First-principles data

At the mBJ level, tetragonal Ga4C2SSe in #82 shows a hole mass (harmonic mean over directions) of 0.378 m_e.